First-principles data

According to EAM (force field), Fe2PtNi (Pmmm) (remark: without LO-TO splitting) has a highest optical phonon frequency at Γ of 279 1/cm.
At the DFT (PBE) level, the Fe_Ge[0] defect in stannite-type Cu2FeGeS4 (32-atom simulation cell) (remark: not the ground state) shows a mean density of states in a window of roughly ±0.4 eV centred on E_F of 0.490 states/eV per atom, a degree of spin polarisation around E_F of -32.03 %, a net spin magnetic moment per cell of 19.06 μB and a largest on-site spin moment of 2.993 μB.
At the DFT (PBEsol) level, the (100) surface of InBi (P4/nmm) (12.2 Å film) (remark: doubtful) shows a mean density of states in a window of roughly ±0.2 eV centred on E_F of 0.508 states/eV per atom.
At the DFT-LDA level, the Mg2AsI(11-20) surface (R3m) (film thickness 6.6 Å) (remark: doubtful: the cell's symmetry or starting geometry may have kept it from a lower structure) shows an electron affinity (EA) of 3.9 eV.